As measured, V2MgO4 (magnesiocoulsonite, spinel, Fd-3m) has a density of 4.31 g/cm³ (natural mineral). Calculations on V2MgO4 (#88) with r2SCAN+U yield an energy above hull (E_hull) of 0.0 meV atom⁻¹ and a ρ_calc of 4.22 g cm⁻³.
Calculations on a CsCl-type AlIr(1 0 0) slab (outermost layer a half-occupied layer of Al, subsurface Ir) with DFT (r2SCAN) yield a surface energy σ of 2.46 J/m².
With r2SCAN with HSE06 band edges, we obtain for substitutional Al on the Ti site in Sn9TiO20 (#12) (in the growth regime where the defect forms most readily) (remark: further charges may be stable) an E_f(q = 0, EF = E_VBM) of 1.67 eV and an E_f(q = -1, EF = E_VBM) of 2.60 eV.
Calculations on interstitial Si in cubic scandium sesquioxide (#206) (in the growth regime where the defect forms most readily) with r2SCAN with HSE06 band edges yield an E_f(q = -2, EF = E_VBM) of 16.00 eV.
Calculations on substitutional Zr on the Y site in potassium lithium yttrium fluoride (#14) with r2SCAN with HSE06 band edges yield an E_ZPL (hole capture, initial charge 0) of 7.25 eV, a Franck–Condon shift for hole capture at charge 0 of 1.61 eV, a ⟨ħω⟩ (h⁺ capture, initial q = 0) of 55 meV, a Huang–Rhys factor (lower bound) for hole capture in the 0 charge state of 29.3, a classical barrier height Eb for nonradiative h⁺ capture at q = 0 of 4.92 eV and an Eem (radiative h⁺ capture, initial charge 0) of 5.63 eV.
Calculations on substitutional Be on the Al site in delafossite silver aluminium oxide (#166) with r2SCAN with HSE06 band edges yield an unpaired-electron count n_unp at a net charge of 0 of 1 and an unpaired-electron count n_unp at a net charge of -1 of 0.00.
Calculations on a PdHo2BaO5(1 0 1) slab (#127) (outermost layer Ho, subsurface O) with DFT (r2SCAN) yield a surface energy σ of 1.37 J/m².
Calculations on the (101) surface of DyCr2Si2 (I4/mmm) (ending in half a plane of Dy over Cr) with DFT (r2SCAN) yield a half the trace of the surface stress tensor (tensile positive) of -0.1 N/m.
Calculations on interstitial Cl diffusion in aluminium nitride (wurtzite, q=-1) with CCSD(T) embedded in RPA+ (remark: r2SCAN's barrier changed by +0.32 eV from the smaller supercell to the larger, so it may not be converged in the cell's size; r2SCAN's value in the smaller cell, where this and the later corrections are taken, differs from the larger cell's by 0.33 eV; this method missed its lab check) yield an energy barrier for diffusion within the (0 0 1) plane of 1.21 eV.
With hybrid DFT (HSE06), we obtain for an AlGa2Ag3Se6(1 0 5) slab (#82) (outermost layer GaSe, subsurface Se, AlSe, Ag, Se, Ag, GaSe, Se and AlSe, from the bulk band edges) an ionization potential (IP) of 6.17 eV.
Calculations on F on O's site in SrLaGaO4 (I4mm) (site 2a at 0 0 0.81, in the growth that favours it most) with r2SCAN with HSE06 band edges (remark: further charges may be stable) yield an E_f(q = +1, EF = E_VBM) of -2.57 eV and an E_f(q = 0, EF = E_VBM) of 2.20 eV.
With r2SCAN with HSE06 band edges, we obtain for substitutional K on the Ba site in barium tungsten oxide (#14) (4e Wyckoff site, (x, y, z) = (0.5, 0.56, 0.85)) an E_ZPL (electron capture, initial charge 0) of 3.98 eV, a structural relaxation energy after a defect of charge 0 captures an electron of 1.47 eV, an average phonon energy for electron capture in charge state 0 of 59 meV, a lower limit of the Huang-Rhys parameter for electron capture at q = 0 of 24.8, a classical barrier for nonradiative electron capture in the 0 charge state of 1.07 eV and a free-to-bound emission peak (radiative electron capture, initial q = 0) of 2.51 eV.
Calculations on a randomly mixed alloy of Si(S0.111Se0.889)2 (#72) with hybrid DFT (HSE06) yield a computed bandgap energy of 2.73 eV.
Calculations on Si on Ga's site next to Si on Ga's site in zinc-blende GaP (F-43m) with DFT (r2SCAN) yield a binding energy (energy cost of separating the pair) for Si_Ga^{•} + Si_Ga^{•} → (Si_Ga–Si_Ga)^{••} of -0.36 eV.
With DFT (r2SCAN), we obtain for a Ru2InO6(10-10) slab (#164) (outermost layer a half-occupied layer of O, subsurface a half-occupied layer of O, a half-occupied layer of InRu2, a half-occupied layer of O, a half-occupied layer of O and 2 O) an out-of-plane displacement of outer oxygen atoms (positive away from the slab centre) of 0.06 Å.
With DFT (r2SCAN), we obtain for a randomly mixed alloy of Ti3Al0.5Ge0.5C2 (#194) a mean Ti–Al NN distance of 2.82 Å, a mean Ti–Ge NN distance of 2.81 Å, a mean nearest-neighbour Al–Al distance of 3.02 Å, a mean Al–Ge NN distance of 3.06 Å and a mean nearest-neighbour Ge–Ge distance of 3.19 Å.